DFT results

| crystal | symmetry | system | functional | remark | result |
|---|---|---|---|---|---|
| the aqueous cleavage of the Zn-O bond of Zn(OH)(H2O)2-OGa(OH)2(H2O) (a cluster model of an oxide of In, Ga, Zn or Sn, such as IGZO or ITO) by oxalic acid | - | 3 further explicit waters, etchant at 1 mol/L, a path on which the metal first binds the new group | r²SCAN-D4/SMD//B3LYP-D4 | this method missed its lab check; the metal has fewer neighbors than in many solids, so may react far more easily than its film; the metal may hold too few waters; ωB97M-V's barriers on metals are below measured ones; forms with a further bridge, which can be much lower, were left out | Gibbs energy barrier at 25 °C (largest rise from the reactants or any minimum reached first) 30.5 kJ/mol; log10 of the Eyring rate per bond in s⁻¹ (25 °C, 1 mol/L of etchant) 7.5 |
| reaction cyclo[C(CH)CCCHCH]* → CHCCHCHCC* on Al-terminated D023-ZrAl3(110) | - | - | harmonic transition-state theory on rev-vdW-DF2 | this method missed its lab check on barriers | log10 of the forward rate constant in s⁻¹ (200 °C) -3.3; log10 of the forward rate constant in s⁻¹ (300 °C) -0.4; log10 of the forward rate constant in s⁻¹ (400 °C) 1.6; log10 of the backward rate constant in s⁻¹ (300 °C) 4.7 |
| interstitial H in amorphous In-Ga-Zn oxide (In:Ga:Zn = 1:1:2) | - | 162-atom sample no. 5 | HISS + transition-state theory with r²SCAN prefactors | a learned potential made the glass; the activation energy is too high, to judge by measurements | log10 of the diffusivity's Arrhenius prefactor in cm²/s (charge +1, 100 to 400 °C) -1.2 |
| hydroxylated monoclinic HfO2(001), with 7.6 bridging OH per nm² | - | band of the O-H stretch of hydrogen-bonded OH bonded to two Hf (the lower in wavenumber of 2 such; one mode per cell) at the reacting site after the step O-H* + (O)2HfCl2* → (O)3HfCl* + HCl (earlier: HfCl4 binds at O-H and loses Cl as HCl, then the grafted group loses Cl as HCl to another O-H; one surface proton had also moved), 1.1 nm² cell | rev-vdW-DF2 | such values missed their lab check in r2SCAN+rVV10; the product may have lower forms | harmonic wavenumber 2760 cm-1 |
| gas-phase conversion of Hf(OH)2F2 to Hf(OH)3F via protonolysis by H2O with release of HF | - | - | collision-limit rate theory on ωB97M-V//ωB97X-D3(BJ) | this method missed its lab check on rates; no saddle was found, and the real rate may be far lower | log10 of an upper bound on the rate constant in cm³ molecule⁻¹ s⁻¹ (100 °C, high-pressure limit) -16.2; log10 of an upper bound on the rate constant in cm³ molecule⁻¹ s⁻¹ (200 °C, high-pressure limit) -14.6; log10 of an upper bound on the rate constant in cm³ molecule⁻¹ s⁻¹ (300 °C, high-pressure limit) -13.6; log10 of an upper bound on the rate constant in cm³ molecule⁻¹ s⁻¹ (400 °C, high-pressure limit) -12.8 |
| first-order saddle point on the gas-phase ligand-exchange pathway from SiH2I2 + SiCl(CH3)3 to SiH2ClI + SiI(CH3)3 | - | along the singlet reaction coordinate | ωB97X-D3(BJ) | - | Si-I distance (forming bond) 2.94 Å; Si-I Mayer bond order (forming bond) 0.47 |
| Zn4SeS3 | No. 215 | P in an interstitial position, chemically ordered alloy, growth conditions giving the lowest formation energy, Δμ(P) = 0 eV with respect to elemental P | r²SCAN with HSE06 band edges | a lower state may be missing; an unsure finite-size correction; not checked against measurements | formation energy with Fermi level at valence band top (charge +5) 2.15 eV; formation energy with Fermi level at valence band top (charge +3) 1.46 eV |
| vapor-phase ligand metathesis of MoOF4 with Al(C2H5)3 giving MoO(C2H5)F3 and Al(C2H5)2F | - | - | transition-state theory with Eckart tunneling on ωB97M-V//ωB97X-D3(BJ) | not checked against measurements; overstated, as the saddle lies below the reactants | log10 of the rate constant in cm³ molecule⁻¹ s⁻¹ (100 °C, high-pressure limit) -9.6; log10 of the rate constant in cm³ molecule⁻¹ s⁻¹ (200 °C, high-pressure limit) -9.6; log10 of the rate constant in cm³ molecule⁻¹ s⁻¹ (300 °C, high-pressure limit) -10.2; log10 of the rate constant in cm³ molecule⁻¹ s⁻¹ (400 °C, high-pressure limit) -10.8 |